Calculated properties

We ran HSE06 on NH$_3$-for-S substitution in a suspended 2H-WS$_2$ monolayer (remark: the same atoms are lower as another defect; not checked against measurements) and found that its formation energy when neutral (from N2 gas, H2 gas and α-S) is 2.25 eV.
We ran r2SCAN+rVV10 on P substituting for S in an isolated 2H-MoS$_2$ monolayer biaxially compressed by 2% (remark: a lower bound, as the guest's own compounds aren't counted; not checked against measurements) and found that its formation energy for q = 0, Mo-rich, with μ_P set by black P is 0.84 eV and its formation energy for q = 0, S-rich, with μ_P set by black P is 2.20 eV.
We ran HSE06 on P on N's site beside a vacancy of N in free-standing monolayer h-BN (remark: depends on the cell's size; not checked against measurements) and found that its formation energy when neutral (from black P and N2 gas) is 10.79 eV.
When (CO)_Se defect in isolated 1L 1T-PtSe$_2$ is calculated with HSE06 (remark: depends on the cell's size; a hybrid suits the metal reservoir poorly; a lower bound, as the guest's own compounds aren't counted; not checked against measurements), the neutral-defect formation energy (platinum-rich, C from graphite, O from gaseous O$_2$) is -0.05 eV and the neutral-defect formation energy (selenium-rich, C from graphite, O from gaseous O$_2$) is 0.73 eV.